With HSE06 ΔSCF on r²SCAN geometries, we obtain for Be on Ga's site next to Ti on Ga's site in beta-Ga2O3 [C2/m] (charge 0, on the Ga site with 4 O at 1.84 to 1.87 Å and the Ga site with 6 O at 1.94 to 2.08 Å, atom: Be with 4 O at 1.61 to 1.87 Å, part of the defect) (remark: such values missed their lab check, which had only other elements) a core-level Be 1s binding-energy shift (relative to Be on Ga's site at charge -1) of 0.61 eV. With PBEsol ΔSCF on r²SCAN geometries, we obtain for the Sn-Be pair (Sn_{In}–Be_{In}) in indium(III) phosphide (charge 0, atom: Be with 4 P at 2.23 to 2.30 Å, part of the defect) (remark: such values missed their lab check, which had only other elements; one k-point can split like atoms by about 0.3 eV) a core-level Be 1s binding-energy shift (relative to Be on In's site at charge -1) of 0.30 eV.